DFT results

clean monoclinic ZrO2(001) slab, surface Zr atom (bonded to 6 O, and to S of the adsorbate; 1.1 Å below the adsorbate-free surface's top heavy atom) beside reacted EtSH (split into C2H5S (on Zr) and H (on O)), adsorption density 0.93 nm⁻²
functional: r2SCAN ΔSCF on r2SCAN+rVV10 geometries
remark: its lab check passed, but had no case like this; the surface is metastable, as it has a lower form; other products may be lower; less sure for a transition metal in a compound
core-level Zr 3d5/2 binding-energy shift (relative to the substrate's own line): 0.12 eV
initial-state part of the Zr 3d5/2 shift (relative to the substrate's own line): 0.22 eV
final-state (screening) part of the Zr 3d5/2 shift (relative to the substrate's own line): -0.10 eV